{"formula": "Sr6Ni", "sg": "Pnma", "xc": "PBEsol", "total magnetic moment per atom [Bohr magnetons per atom]": 0.00}
{"formula": "Co2CrAl", "sg": "Fm-3m", "case": "(100) surface", "xc": "r2SCAN", "surface energy per unit area [J m⁻²]": 2.77}
{"formula": "orthorhombic BeSiN2", "sg": "Pna21", "xc": "diffusion Monte Carlo on cohesion (with LDA's fixed nodes)", "DMC atomization energy per atom [eV atom⁻¹]": 5.90}
{"formula": "LaAg₂Bi₂", "sg": "No. 129", "xc": "r2SCAN+rVV10", "density [g cm⁻³]": 9.44, "E_hull (compound itself excluded from the hull) [meV per atom]": 231, "cohesive energy E_c [eV atom⁻¹]": 3.46, "density of states at the Fermi energy [per eV per atom]": 0.39}
{"formula": "SrGd2O4", "sg": "Pnma", "xc": "r2SCAN", "density [g cm⁻³]": 7.30, "E_hull (compound itself excluded from the hull) [meV per atom]": -1, "cohesive energy E_c [eV atom⁻¹]": 6.53}
{"formula": "BaSrSiO₄", "sg": "No. 11", "xc": "derived from diffusion Monte Carlo on cohesion (with LDA's fixed nodes) and from the RPA on formation and cohesion (on r2SCAN's orbitals)", "RPA underestimation of the cohesive energy [eV atom⁻¹]": 0.22}
{"formula": "PtSe", "sg": "No. 131", "xc": "r2SCAN", "atomic volume [Å³/atom]": 21.6}
{"formula": "bridgmanite (magnesium metasilicate)", "sg": "No. 62", "xc": "diffusion Monte Carlo on cohesion (with LDA's fixed nodes, against r2SCAN)", "diffusion Monte Carlo correction to the cohesive energy [eV atom⁻¹]": -0.01}